Simulation summary

When FePTe (space group #14) is calculated with hybrid DFT (HSE06), the calculated smallest direct gap is 1.933 eV.